With band alignment (HSE06, as a correction to r2SCAN+U+rVV10), we obtain for tetragonal calcium magnesium nickel oxide CaMg5Ni2O8(001) surface (space group I4/mmm) (against: Si) (remark: from the mean of two faces 0.6 eV apart) a HSE06 conduction band offset at the most stable surface relative to Si of 3.66 eV, a HSE06 hole injection barrier from silicon at the most stable surface of -0.03 eV and a HSE06 carrier barrier min(ΔEc, ΔEv) from Si of -0.03 eV. With band alignment (HSE06, as a correction to r2SCAN+rVV10), we obtain for the (100) surface of SrCrF4 (space group I4/mcm) (against: Si) a HSE06 conduction band offset at the most stable surface relative to Si of 2.49 eV, a HSE06 hole injection barrier from silicon at the most stable surface of 0.71 eV and a HSE06 carrier barrier min(ΔEc, ΔEv) from Si of 0.71 eV. Calculations on trigonal Cs3KO6Te2(0001) surface (space group P-3m1) with band alignment (HSE06, as a correction to r2SCAN+rVV10) (remark: about 0.5 eV less on a face of like energy) yield a HSE06 conduction band offset at the most stable surface relative to Si of 4.37 eV. With band alignment (HSE06, as a correction to r2SCAN+rVV10), we obtain for monoclinic Bi2C2KNa2O13RbSi2(001) surface (space group P2) (against: Si) a HSE06 conduction band offset at the most stable surface relative to Si of 4.19 eV, a HSE06 hole injection barrier from silicon at the most stable surface of -0.42 eV and a HSE06 carrier barrier min(ΔEc, ΔEv) from Si of -0.42 eV. With band alignment (HSE06, as a correction to r2SCAN+rVV10), we obtain for the (0001) surface of K2Bi(BO3)(CO3) (space group R-3m) (against: Si) a HSE06 conduction band offset at the most stable surface relative to Si of 4.09 eV, a HSE06 hole injection barrier from silicon at the most stable surface of -0.70 eV and a HSE06 carrier barrier min(ΔEc, ΔEv) from Si of -0.70 eV. With band alignment (HSE06, as a correction to r2SCAN+rVV10), we obtain for the (21-31) surface of Be6HgH12 (space group R-3) (against: Si) a HSE06 conduction band offset at the most stable surface relative to Si of 2.36 eV, a HSE06 hole injection barrier from silicon at the most stable surface of 0.98 eV and a HSE06 carrier barrier min(ΔEc, ΔEv) from Si of 0.98 eV. Calculations on orthorhombic cesium terbium magnesium telluride CsTbMgTe3(010) surface (space group Cmcm) (against: Si) with band alignment (HSE06, as a correction to r2SCAN+rVV10) (remark: 4f levels left out) yield a HSE06 conduction band offset at the most stable surface relative to Si of 3.24 eV, a HSE06 hole injection barrier from silicon at the most stable surface of -2.03 eV and a HSE06 carrier barrier min(ΔEc, ΔEv) from Si of -2.03 eV.